Relaxed structures from a DFT study of Nb at the (11-23)[1-100] symmetric tilt grain boundary in hcp Ru

They can include metastable forms and reference structures, such as a clean host or a free molecule. Learned potentials proposed many of the starting structures, and made any amorphous part.

A periodic cell (NbRu155), relaxed in r2SCAN with the first 21 atoms held:
156
Lattice="7.0255 -5.8839 0 7.0255 5.8839 0 0 0 26.038" pbc="T T T"
Ru 4.684 -3.165 0
Ru 9.367 -3.165 0
Ru 7.025 2.719 0
Ru 1.209 0.243 0.578
Ru 5.892 0.243 0.578
Ru 10.576 0.243 0.578
Ru 6.915 -2.147 1.208
Ru 4.573 3.737 1.208
Ru 9.257 3.737 1.208
Ru 6.079 -4.632 1.687
Ru 3.737 1.252 1.687
Ru 8.42 1.252 1.687
Ru 7.972 -4.632 24.351
Ru 5.631 1.252 24.351
Ru 10.314 1.252 24.351
Ru 7.135 -2.147 24.83
Ru 4.794 3.737 24.83
Ru 9.478 3.737 24.83
Ru 3.475 0.243 25.46
Ru 8.159 0.243 25.46
Ru 12.842 0.243 25.46
Ru 4.514 -1.291 2.03
Ru 9.199 -1.292 2.031
Ru 6.857 4.593 2.029
Ru 8.399 -3.757 2.557
Ru 6.057 2.127 2.556
Ru 10.741 2.126 2.557
Ru 2.164 -0.33 3.077
Ru 6.847 -0.331 3.078
Ru 11.532 -0.331 3.077
Ru 6.058 -2.785 3.592
Ru 3.716 3.098 3.593
Ru 8.399 3.098 3.593
Ru 6.856 -5.277 4.076
Ru 4.514 0.608 4.075
Ru 9.197 0.609 4.075
Ru 3.72 -1.874 4.537
Ru 8.404 -1.875 4.537
Ru 6.062 4.009 4.536
Ru 2.157 1.542 5.029
Ru 6.841 1.542 5.028
Ru 11.524 1.544 5.028
Ru 1.381 -0.926 5.525
Ru 6.065 -0.926 5.523
Ru 10.748 -0.927 5.524
Ru 6.849 -3.405 6.011
Ru 4.505 2.482 6.015
Ru 9.188 2.479 6.014
Ru 3.714 0.002 6.502
Ru 8.396 -0.001 6.505
Ru 13.082 -0.001 6.5
Ru 4.503 -2.479 6.99
Ru 9.186 -2.48 6.998
Ru 6.846 3.402 6.997
Ru 1.377 0.926 7.483
Ru 6.061 0.927 7.485
Ru 10.744 0.927 7.482
Ru 2.15 -1.543 7.976
Ru 6.839 -1.539 7.978
Ru 11.517 -1.545 7.973
Ru 6.051 -4.007 8.453
Ru 3.714 1.867 8.474
Ru 8.395 1.869 8.475
Ru 4.502 -0.605 8.933
Ru 9.184 -0.61 8.927
Ru 6.849 5.272 8.932
Ru 3.706 -3.092 9.408
Ru 8.39 -3.1 9.427
Ru 6.053 2.788 9.412
Ru 2.155 0.325 9.933
Ru 6.828 0.324 9.941
Ru 11.525 0.329 9.928
Ru 6.033 -2.134 10.456
Ru 10.729 -2.125 10.451
Ru 8.391 3.752 10.457
Ru 6.833 -4.625 10.92
Ru 4.509 1.296 10.952
Ru 9.184 1.288 10.981
Ru 3.722 -1.254 11.334
Ru 8.39 -1.244 11.33
Ru 6.058 4.631 11.331
Ru 4.527 -3.753 11.796
Ru 9.263 -3.736 11.818
Ru 6.908 2.162 11.809
Ru 10.574 -0.261 12.426
Ru 1.199 -0.241 12.437
Ru 5.892 -0.22 12.428
Nb 7.023 -2.845 13.02
Ru 4.682 3.149 13.017
Ru 9.359 3.151 13.02
Ru 3.473 -0.264 13.615
Ru 8.152 -0.227 13.614
Ru 12.847 -0.247 13.605
Ru 9.517 -3.759 14.243
Ru 4.783 -3.742 14.221
Ru 7.136 2.155 14.23
Ru 10.321 -1.257 14.705
Ru 5.655 -1.247 14.707
Ru 7.985 4.628 14.708
Ru 7.211 -4.629 15.12
Ru 4.86 1.285 15.059
Ru 9.534 1.292 15.085
Ru 3.318 -2.127 15.587
Ru 8.013 -2.137 15.585
Ru 5.654 3.75 15.582
Ru 2.519 0.326 16.112
Ru 7.218 0.321 16.099
Ru 11.89 0.322 16.106
Ru 5.655 -3.102 16.611
Ru 10.339 -3.095 16.63
Ru 7.992 2.786 16.626
Ru 4.861 -0.613 17.111
Ru 9.544 -0.608 17.106
Ru 7.196 5.269 17.107
Ru 7.994 -4.009 17.586
Ru 5.651 1.867 17.564
Ru 10.331 1.865 17.564
Ru 2.528 -1.549 18.065
Ru 7.206 -1.542 18.062
Ru 11.895 -1.545 18.062
Ru 3.302 0.924 18.557
Ru 7.985 0.924 18.554
Ru 12.669 0.924 18.555
Ru 4.861 -2.483 19.04
Ru 9.545 -2.482 19.048
Ru 7.201 3.399 19.042
Ru 0.967 -0.003 19.539
Ru 5.652 -0.002 19.533
Ru 10.334 0 19.537
Ru 7.2 -3.408 20.028
Ru 4.859 2.477 20.024
Ru 9.543 2.479 20.024
Ru 3.301 -0.93 20.514
Ru 7.983 -0.928 20.516
Ru 12.669 -0.928 20.514
Ru 2.526 1.542 21.011
Ru 7.208 1.539 21.011
Ru 11.892 1.541 21.009
Ru 5.646 -1.875 21.501
Ru 10.33 -1.874 21.503
Ru 7.988 4.008 21.503
Ru 7.195 -5.278 21.962
Ru 4.853 0.607 21.963
Ru 9.535 0.606 21.963
Ru 7.993 -2.785 22.447
Ru 5.651 3.098 22.446
Ru 10.335 3.098 22.446
Ru 2.52 -0.332 22.961
Ru 7.205 -0.332 22.96
Ru 11.888 -0.331 22.962
Ru 5.653 -3.757 23.481
Ru 3.311 2.125 23.482
Ru 7.994 2.127 23.483
Ru 4.851 -1.293 24.01
Ru 9.536 -1.292 24.011
Ru 7.194 4.592 24.012

A periodic cell (NbRu155), relaxed in r2SCAN with the first 21 atoms held:
156
Lattice="7.0255 -5.8839 0 7.0255 5.8839 0 0 0 26.038" pbc="T T T"
Ru 4.684 -3.165 0
Ru 9.367 -3.165 0
Ru 7.025 2.719 0
Ru 1.209 0.243 0.578
Ru 5.892 0.243 0.578
Ru 10.576 0.243 0.578
Ru 6.915 -2.147 1.208
Ru 4.573 3.737 1.208
Ru 9.257 3.737 1.208
Ru 6.079 -4.632 1.687
Ru 3.737 1.252 1.687
Ru 8.42 1.252 1.687
Ru 7.972 -4.632 24.351
Ru 5.631 1.252 24.351
Ru 10.314 1.252 24.351
Ru 7.135 -2.147 24.83
Ru 4.794 3.737 24.83
Ru 9.478 3.737 24.83
Ru 3.475 0.243 25.46
Ru 8.159 0.243 25.46
Ru 12.842 0.243 25.46
Ru 4.516 -1.288 2.032
Ru 9.2 -1.289 2.031
Ru 6.858 4.596 2.029
Ru 8.401 -3.752 2.556
Ru 6.059 2.133 2.557
Ru 10.743 2.132 2.555
Ru 2.166 -0.325 3.078
Ru 6.849 -0.325 3.078
Ru 11.533 -0.325 3.078
Ru 6.061 -2.779 3.593
Ru 3.719 3.106 3.591
Ru 8.401 3.105 3.592
Ru 6.858 -5.264 4.075
Ru 4.518 0.616 4.077
Ru 9.201 0.618 4.075
Ru 3.725 -1.864 4.537
Ru 8.409 -1.863 4.536
Ru 6.066 4.019 4.534
Ru 2.162 1.554 5.027
Ru 6.844 1.555 5.027
Ru 11.527 1.557 5.028
Ru 1.388 -0.911 5.524
Ru 6.07 -0.914 5.526
Ru 10.753 -0.914 5.524
Ru 6.853 -3.389 6.011
Ru 4.512 2.493 6.012
Ru 9.197 2.495 6.012
Ru 3.724 0.015 6.507
Ru 8.404 0.019 6.504
Ru 13.087 0.014 6.508
Ru 4.51 -2.464 6.994
Ru 9.187 -2.459 6.991
Ru 6.853 3.423 6.991
Ru 1.384 0.941 7.476
Ru 6.066 0.947 7.484
Ru 10.751 0.941 7.484
Ru 2.161 -1.527 7.977
Ru 6.84 -1.519 7.979
Ru 11.528 -1.525 7.978
Ru 3.723 1.895 8.443
Ru 6.065 -3.995 8.465
Ru 8.412 1.894 8.464
Ru 9.194 -0.586 8.94
Ru 6.853 5.297 8.931
Ru 4.516 -0.59 8.956
Ru 3.717 -3.071 9.424
Ru 8.396 -3.067 9.417
Ru 6.069 2.814 9.415
Ru 2.173 0.363 9.921
Ru 6.86 0.356 9.94
Ru 11.531 0.36 9.927
Ru 6.062 -2.127 10.45
Ru 10.739 -2.095 10.449
Ru 8.399 3.789 10.421
Ru 4.493 1.333 10.91
Ru 6.855 -4.578 10.968
Ru 9.188 1.3 10.981
Ru 8.43 -1.25 11.339
Ru 6.043 4.673 11.332
Ru 3.696 -1.229 11.352
Ru 4.583 -3.701 11.819
Ru 9.266 -3.712 11.811
Ru 6.949 2.25 11.819
Ru 1.223 -0.247 12.396
Ru 10.597 -0.242 12.412
Nb 5.875 -0.183 12.462
Ru 7.017 -2.788 13.012
Ru 4.676 3.09 12.991
Ru 9.346 3.111 13.012
Ru 3.381 -0.326 13.719
Ru 8.133 -0.314 13.65
Ru 12.823 -0.304 13.656
Ru 4.792 -3.774 14.236
Ru 9.479 -3.776 14.231
Ru 7.13 2.108 14.234
Ru 5.646 -1.283 14.737
Ru 10.349 -1.277 14.695
Ru 7.996 4.615 14.703
Ru 7.192 -4.631 15.065
Ru 4.839 1.239 15.071
Ru 9.535 1.253 15.066
Ru 3.297 -2.167 15.591
Ru 7.988 -2.162 15.572
Ru 5.639 3.717 15.574
Ru 2.503 0.304 16.143
Ru 7.202 0.303 16.126
Ru 11.88 0.297 16.12
Ru 5.647 -3.128 16.628
Ru 10.325 -3.117 16.623
Ru 7.99 2.764 16.624
Ru 4.843 -0.627 17.115
Ru 9.531 -0.633 17.095
Ru 7.185 5.248 17.1
Ru 7.98 -4.034 17.573
Ru 5.642 1.85 17.57
Ru 10.322 1.844 17.575
Ru 2.52 -1.566 18.068
Ru 7.203 -1.567 18.061
Ru 11.886 -1.568 18.06
Ru 3.297 0.904 18.561
Ru 7.979 0.903 18.556
Ru 12.662 0.905 18.554
Ru 4.854 -2.502 19.05
Ru 9.537 -2.499 19.045
Ru 7.196 3.385 19.046
Ru 0.959 -0.017 19.536
Ru 5.645 -0.017 19.539
Ru 10.327 -0.017 19.534
Ru 7.194 -3.42 20.026
Ru 4.854 2.463 20.026
Ru 9.536 2.461 20.027
Ru 3.295 -0.942 20.517
Ru 7.98 -0.942 20.514
Ru 12.664 -0.944 20.516
Ru 2.52 1.529 21.011
Ru 7.204 1.529 21.011
Ru 11.888 1.528 21.01
Ru 5.643 -1.886 21.502
Ru 10.327 -1.886 21.501
Ru 7.985 3.998 21.501
Ru 7.191 -5.286 21.964
Ru 4.849 0.597 21.965
Ru 9.533 0.597 21.963
Ru 7.99 -2.792 22.447
Ru 5.648 3.093 22.447
Ru 10.332 3.092 22.448
Ru 2.517 -0.338 22.961
Ru 7.201 -0.338 22.96
Ru 11.885 -0.338 22.961
Ru 5.652 -3.763 23.482
Ru 3.309 2.122 23.483
Ru 7.994 2.121 23.482
Ru 4.85 -1.296 24.009
Ru 9.534 -1.296 24.009
Ru 7.192 4.588 24.009

A periodic cell (NbRu155), relaxed in r2SCAN with the first 21 atoms held:
156
Lattice="7.0255 -5.8839 0 7.0255 5.8839 0 0 0 26.038" pbc="T T T"
Ru 4.684 -3.165 0
Ru 9.367 -3.165 0
Ru 7.025 2.719 0
Ru 1.209 0.243 0.578
Ru 5.892 0.243 0.578
Ru 10.576 0.243 0.578
Ru 6.915 -2.147 1.208
Ru 4.573 3.737 1.208
Ru 9.257 3.737 1.208
Ru 6.079 -4.632 1.687
Ru 3.737 1.252 1.687
Ru 8.42 1.252 1.687
Ru 7.972 -4.632 24.351
Ru 5.631 1.252 24.351
Ru 10.314 1.252 24.351
Ru 7.135 -2.147 24.83
Ru 4.794 3.737 24.83
Ru 9.478 3.737 24.83
Ru 3.475 0.243 25.46
Ru 8.159 0.243 25.46
Ru 12.842 0.243 25.46
Ru 4.515 -1.293 2.031
Ru 9.199 -1.292 2.032
Ru 6.857 4.592 2.03
Ru 8.398 -3.759 2.557
Ru 6.056 2.125 2.557
Ru 10.739 2.124 2.557
Ru 2.162 -0.333 3.078
Ru 6.847 -0.333 3.077
Ru 11.529 -0.333 3.078
Ru 6.057 -2.787 3.591
Ru 3.715 3.095 3.593
Ru 8.4 3.099 3.593
Ru 6.854 -5.278 4.074
Ru 4.513 0.605 4.075
Ru 9.197 0.604 4.073
Ru 3.718 -1.876 4.537
Ru 8.402 -1.879 4.536
Ru 6.059 4.005 4.537
Ru 2.155 1.538 5.028
Ru 6.838 1.541 5.027
Ru 11.523 1.538 5.029
Ru 1.378 -0.932 5.52
Ru 6.062 -0.931 5.522
Ru 10.745 -0.932 5.526
Ru 6.845 -3.405 6.013
Ru 4.501 2.475 6.018
Ru 9.187 2.473 6.02
Ru 3.711 -0.005 6.504
Ru 8.395 -0.004 6.504
Ru 13.083 -0.002 6.502
Ru 4.502 -2.486 6.992
Ru 9.188 -2.479 6.991
Ru 6.84 3.396 6.988
Ru 1.374 0.924 7.482
Ru 6.055 0.916 7.477
Ru 10.739 0.921 7.481
Ru 2.143 -1.552 7.974
Ru 6.829 -1.552 7.973
Ru 11.513 -1.55 7.965
Ru 6.054 -4.019 8.471
Ru 3.704 1.862 8.485
Ru 8.395 1.863 8.465
Ru 4.506 -0.616 8.942
Ru 9.182 -0.619 8.939
Ru 6.843 5.276 8.938
Ru 3.703 -3.099 9.415
Ru 8.381 -3.104 9.431
Ru 6.041 2.785 9.413
Ru 2.16 0.293 9.908
Ru 6.827 0.329 9.897
Ru 11.521 0.333 9.923
Ru 10.738 -2.12 10.435
Ru 6.047 -2.15 10.473
Ru 8.386 3.744 10.452
Ru 6.772 -4.649 10.964
Ru 4.509 1.254 10.974
Ru 9.206 1.299 10.978
Ru 3.705 -1.252 11.338
Ru 8.337 -1.185 11.314
Ru 6.039 4.601 11.33
Ru 4.541 -3.748 11.817
Ru 6.916 2.127 11.803
Nb 9.258 -3.729 11.879
Ru 1.197 -0.289 12.398
Ru 5.911 -0.278 12.41
Ru 10.571 -0.287 12.399
Ru 7.033 -2.744 13.015
Ru 9.361 3.143 13.029
Ru 4.742 3.135 13.08
Ru 3.467 -0.251 13.616
Ru 8.162 -0.254 13.624
Ru 12.834 -0.257 13.599
Ru 4.794 -3.735 14.227
Ru 7.144 2.149 14.232
Ru 9.526 -3.728 14.309
Ru 5.652 -1.243 14.708
Ru 10.339 -1.239 14.701
Ru 7.989 4.642 14.711
Ru 7.198 -4.596 15.047
Ru 4.867 1.281 15.076
Ru 9.542 1.295 15.069
Ru 3.319 -2.129 15.588
Ru 7.995 -2.12 15.592
Ru 5.665 3.754 15.596
Ru 2.533 0.321 16.123
Ru 7.213 0.336 16.113
Ru 11.896 0.334 16.104
Ru 5.662 -3.094 16.615
Ru 8.001 2.792 16.621
Ru 10.355 -3.077 16.65
Ru 4.861 -0.609 17.103
Ru 9.545 -0.603 17.102
Ru 7.202 5.28 17.105
Ru 7.994 -4.008 17.569
Ru 5.655 1.876 17.575
Ru 10.337 1.874 17.569
Ru 2.532 -1.542 18.063
Ru 7.216 -1.543 18.059
Ru 11.901 -1.541 18.065
Ru 3.306 0.926 18.561
Ru 7.99 0.927 18.557
Ru 12.674 0.928 18.553
Ru 4.865 -2.476 19.044
Ru 7.208 3.407 19.046
Ru 9.546 -2.479 19.051
Ru 0.971 0.004 19.535
Ru 5.654 0.002 19.535
Ru 10.337 0.003 19.536
Ru 7.204 -3.403 20.023
Ru 4.862 2.481 20.027
Ru 9.546 2.48 20.026
Ru 3.304 -0.927 20.515
Ru 7.986 -0.924 20.515
Ru 12.671 -0.925 20.516
Ru 2.529 1.544 21.011
Ru 7.212 1.546 21.011
Ru 11.895 1.544 21.009
Ru 5.649 -1.873 21.501
Ru 10.332 -1.871 21.503
Ru 7.99 4.012 21.502
Ru 7.196 -5.274 21.963
Ru 4.855 0.61 21.963
Ru 9.538 0.611 21.963
Ru 7.994 -2.784 22.447
Ru 5.652 3.1 22.447
Ru 10.337 3.099 22.447
Ru 2.522 -0.332 22.961
Ru 7.206 -0.331 22.961
Ru 11.889 -0.33 22.961
Ru 5.653 -3.756 23.482
Ru 3.312 2.127 23.483
Ru 7.995 2.127 23.482
Ru 4.852 -1.292 24.01
Ru 9.537 -1.292 24.011
Ru 7.195 4.592 24.01

A periodic cell (NbRu155), relaxed in r2SCAN with the first 21 atoms held:
156
Lattice="7.0255 -5.8839 0 7.0255 5.8839 0 0 0 26.038" pbc="T T T"
Ru 4.684 -3.165 0
Ru 9.367 -3.165 0
Ru 7.025 2.719 0
Ru 1.209 0.243 0.578
Ru 5.892 0.243 0.578
Ru 10.576 0.243 0.578
Ru 6.915 -2.147 1.208
Ru 4.573 3.737 1.208
Ru 9.257 3.737 1.208
Ru 6.079 -4.632 1.687
Ru 3.737 1.252 1.687
Ru 8.42 1.252 1.687
Ru 7.972 -4.632 24.351
Ru 5.631 1.252 24.351
Ru 10.314 1.252 24.351
Ru 7.135 -2.147 24.83
Ru 4.794 3.737 24.83
Ru 9.478 3.737 24.83
Ru 3.475 0.243 25.46
Ru 8.159 0.243 25.46
Ru 12.842 0.243 25.46
Ru 4.518 -1.291 2.031
Ru 9.201 -1.29 2.031
Ru 6.86 4.593 2.031
Ru 8.403 -3.757 2.557
Ru 6.061 2.129 2.557
Ru 10.743 2.128 2.555
Ru 2.168 -0.33 3.079
Ru 6.852 -0.331 3.079
Ru 11.536 -0.33 3.076
Ru 6.064 -2.784 3.594
Ru 3.723 3.1 3.594
Ru 8.405 3.099 3.591
Ru 6.864 -5.272 4.075
Ru 4.522 0.609 4.075
Ru 9.205 0.61 4.073
Ru 3.729 -1.872 4.537
Ru 8.412 -1.872 4.537
Ru 6.071 4.011 4.537
Ru 2.166 1.547 5.024
Ru 6.85 1.542 5.031
Ru 11.534 1.545 5.025
Ru 1.392 -0.926 5.53
Ru 6.076 -0.926 5.528
Ru 10.758 -0.922 5.524
Ru 6.859 -3.403 6.017
Ru 4.516 2.484 6.013
Ru 9.201 2.483 6.019
Ru 3.727 0.001 6.5
Ru 8.408 0.01 6.5
Ru 13.093 0.004 6.502
Ru 4.517 -2.482 6.997
Ru 9.198 -2.476 6.995
Ru 6.861 3.406 6.993
Ru 1.393 0.925 7.478
Ru 6.079 0.928 7.475
Ru 10.762 0.932 7.478
Ru 2.163 -1.541 7.973
Ru 6.859 -1.538 7.992
Ru 11.534 -1.533 7.973
Ru 6.069 -4.008 8.479
Ru 3.73 1.882 8.463
Ru 8.415 1.867 8.48
Ru 4.527 -0.601 8.934
Ru 9.211 -0.609 8.942
Ru 6.865 5.278 8.94
Ru 3.725 -3.084 9.411
Ru 8.402 -3.118 9.412
Ru 6.069 2.807 9.412
Ru 2.173 0.32 9.919
Ru 6.851 0.341 9.924
Ru 11.529 0.332 9.938
Ru 10.805 -2.143 10.446
Ru 6.056 -2.135 10.451
Ru 8.393 3.772 10.453
Ru 4.536 1.299 10.948
Ru 6.877 -4.588 10.988
Ru 9.229 1.343 10.952
Ru 3.725 -1.243 11.338
Ru 6.066 4.643 11.349
Nb 8.411 -1.293 11.42
Ru 9.296 -3.795 11.812
Ru 4.586 -3.716 11.811
Ru 6.934 2.142 11.809
Ru 1.215 -0.274 12.425
Ru 5.851 -0.215 12.447
Ru 10.609 -0.233 12.417
Ru 4.672 3.138 13.01
Ru 9.367 3.128 13.024
Ru 6.995 -2.793 13.055
Ru 3.446 -0.288 13.639
Ru 12.845 -0.265 13.635
Ru 8.063 -0.275 13.708
Ru 9.454 -3.754 14.227
Ru 4.767 -3.749 14.241
Ru 7.118 2.158 14.233
Ru 5.645 -1.253 14.712
Ru 10.295 -1.268 14.69
Ru 7.968 4.625 14.709
Ru 7.186 -4.614 15.092
Ru 4.836 1.276 15.056
Ru 9.527 1.276 15.057
Ru 7.981 -2.15 15.593
Ru 3.291 -2.139 15.593
Ru 5.631 3.748 15.584
Ru 2.504 0.321 16.115
Ru 7.18 0.332 16.135
Ru 11.861 0.316 16.11
Ru 5.633 -3.11 16.621
Ru 10.32 -3.103 16.617
Ru 7.979 2.784 16.62
Ru 4.838 -0.617 17.102
Ru 9.522 -0.615 17.1
Ru 7.179 5.268 17.104
Ru 7.975 -4.024 17.579
Ru 5.628 1.865 17.568
Ru 10.313 1.864 17.566
Ru 2.511 -1.553 18.061
Ru 7.194 -1.553 18.065
Ru 11.878 -1.551 18.06
Ru 3.289 0.919 18.556
Ru 7.972 0.917 18.559
Ru 12.653 0.919 18.554
Ru 4.845 -2.487 19.044
Ru 9.531 -2.486 19.044
Ru 7.187 3.397 19.046
Ru 0.954 -0.005 19.537
Ru 5.637 -0.005 19.535
Ru 10.319 -0.005 19.534
Ru 7.188 -3.411 20.026
Ru 4.848 2.473 20.024
Ru 9.531 2.474 20.025
Ru 3.29 -0.931 20.514
Ru 7.974 -0.933 20.515
Ru 12.658 -0.932 20.514
Ru 2.516 1.538 21.01
Ru 7.199 1.538 21.011
Ru 11.883 1.538 21.008
Ru 5.638 -1.877 21.502
Ru 10.322 -1.877 21.501
Ru 7.98 4.006 21.502
Ru 7.187 -5.28 21.964
Ru 4.846 0.605 21.963
Ru 9.529 0.604 21.963
Ru 7.986 -2.788 22.445
Ru 5.644 3.097 22.446
Ru 10.328 3.096 22.445
Ru 2.515 -0.334 22.96
Ru 7.199 -0.334 22.96
Ru 11.883 -0.334 22.96
Ru 5.65 -3.759 23.482
Ru 3.308 2.125 23.482
Ru 7.992 2.125 23.483
Ru 4.85 -1.294 24.009
Ru 9.533 -1.294 24.008
Ru 7.192 4.591 24.01

A periodic cell (NbRu155), relaxed in r2SCAN with the first 21 atoms held:
156
Lattice="7.0255 -5.8839 0 7.0255 5.8839 0 0 0 26.038" pbc="T T T"
Ru 4.684 -3.165 0
Ru 9.367 -3.165 0
Ru 7.025 2.719 0
Ru 1.209 0.243 0.578
Ru 5.892 0.243 0.578
Ru 10.576 0.243 0.578
Ru 6.915 -2.147 1.208
Ru 4.573 3.737 1.208
Ru 9.257 3.737 1.208
Ru 6.079 -4.632 1.687
Ru 3.737 1.252 1.687
Ru 8.42 1.252 1.687
Ru 7.972 -4.632 24.351
Ru 5.631 1.252 24.351
Ru 10.314 1.252 24.351
Ru 7.135 -2.147 24.83
Ru 4.794 3.737 24.83
Ru 9.478 3.737 24.83
Ru 3.475 0.243 25.46
Ru 8.159 0.243 25.46
Ru 12.842 0.243 25.46
Ru 4.516 -1.291 2.03
Ru 9.199 -1.291 2.031
Ru 6.859 4.591 2.033
Ru 8.399 -3.758 2.557
Ru 6.058 2.128 2.558
Ru 10.741 2.128 2.556
Ru 2.164 -0.33 3.078
Ru 6.849 -0.331 3.078
Ru 11.53 -0.33 3.078
Ru 6.057 -2.784 3.59
Ru 3.716 3.098 3.593
Ru 8.399 3.099 3.592
Ru 6.856 -5.275 4.075
Ru 4.514 0.609 4.078
Ru 9.198 0.609 4.075
Ru 3.72 -1.874 4.535
Ru 8.405 -1.876 4.54
Ru 6.062 4.01 4.534
Ru 2.157 1.541 5.031
Ru 6.84 1.54 5.036
Ru 11.526 1.545 5.028
Ru 1.381 -0.928 5.527
Ru 6.066 -0.928 5.53
Ru 10.752 -0.925 5.523
Ru 6.852 -3.401 6.012
Ru 4.507 2.478 6.012
Ru 9.19 2.481 6.014
Ru 3.715 -0.002 6.508
Ru 8.397 -0.002 6.505
Ru 13.085 0.002 6.506
Ru 4.498 -2.47 6.987
Ru 9.187 -2.479 6.986
Ru 6.845 3.401 6.992
Ru 1.374 0.928 7.491
Ru 6.066 0.923 7.481
Ru 10.745 0.931 7.479
Ru 6.836 -1.555 7.994
Ru 2.15 -1.545 7.988
Ru 11.521 -1.537 7.978
Ru 6.055 -4.013 8.461
Ru 3.714 1.874 8.467
Ru 8.4 1.867 8.476
Ru 4.504 -0.603 8.932
Ru 9.188 -0.599 8.932
Ru 6.854 5.266 8.939
Ru 3.712 -3.095 9.421
Ru 8.407 -3.093 9.41
Ru 6.054 2.782 9.414
Ru 2.158 0.325 9.924
Ru 6.847 0.334 9.925
Ru 11.5 0.329 9.919
Ru 10.738 -2.127 10.443
Ru 6.036 -2.097 10.453
Ru 8.382 3.76 10.468
Ru 4.526 1.29 10.966
Ru 9.184 1.278 10.986
Nb 6.814 -4.6 11.077
Ru 8.403 -1.273 11.334
Ru 3.694 -1.234 11.345
Ru 6.037 4.592 11.345
Ru 4.503 -3.712 11.82
Ru 9.318 -3.723 11.829
Ru 6.917 2.127 11.819
Ru 5.887 -0.254 12.432
Ru 10.591 -0.266 12.4
Ru 1.226 -0.25 12.434
Ru 4.678 3.102 13.04
Ru 7.081 -2.692 13.09
Ru 9.363 3.143 13.062
Ru 3.474 -0.262 13.633
Ru 12.816 -0.32 13.647
Ru 8.159 -0.245 13.606
Ru 4.83 -3.745 14.217
Ru 7.137 2.142 14.236
Ru 9.473 -3.739 14.25
Ru 5.648 -1.242 14.717
Ru 10.333 -1.249 14.701
Ru 7.992 4.624 14.717
Ru 7.195 -4.616 15.042
Ru 4.856 1.279 15.073
Ru 9.548 1.288 15.056
Ru 3.325 -2.142 15.579
Ru 7.997 -2.129 15.603
Ru 5.653 3.743 15.596
Ru 2.525 0.322 16.118
Ru 7.21 0.331 16.113
Ru 11.889 0.324 16.111
Ru 5.656 -3.099 16.62
Ru 10.338 -3.098 16.623
Ru 7.999 2.781 16.623
Ru 4.855 -0.613 17.108
Ru 9.542 -0.611 17.102
Ru 7.196 5.269 17.108
Ru 7.989 -4.017 17.562
Ru 5.649 1.866 17.573
Ru 10.333 1.869 17.569
Ru 7.209 -1.55 18.063
Ru 2.528 -1.548 18.058
Ru 11.894 -1.548 18.064
Ru 3.301 0.923 18.556
Ru 7.987 0.921 18.555
Ru 12.668 0.922 18.554
Ru 4.861 -2.483 19.044
Ru 9.542 -2.483 19.044
Ru 7.203 3.402 19.046
Ru 0.967 -0.002 19.535
Ru 5.65 -0.001 19.536
Ru 10.334 -0.002 19.535
Ru 7.201 -3.409 20.023
Ru 4.858 2.477 20.025
Ru 9.542 2.476 20.024
Ru 3.3 -0.93 20.514
Ru 7.984 -0.93 20.515
Ru 12.668 -0.929 20.514
Ru 2.525 1.54 21.009
Ru 7.209 1.54 21.009
Ru 11.893 1.54 21.009
Ru 5.646 -1.876 21.501
Ru 10.329 -1.875 21.501
Ru 7.988 4.008 21.501
Ru 7.194 -5.277 21.963
Ru 4.852 0.606 21.963
Ru 9.536 0.607 21.963
Ru 7.992 -2.786 22.445
Ru 5.651 3.098 22.446
Ru 10.335 3.097 22.445
Ru 2.52 -0.333 22.96
Ru 7.204 -0.332 22.961
Ru 11.887 -0.333 22.959
Ru 5.652 -3.758 23.482
Ru 3.31 2.126 23.482
Ru 7.994 2.126 23.481
Ru 4.852 -1.293 24.009
Ru 9.536 -1.293 24.01
Ru 7.194 4.591 24.009
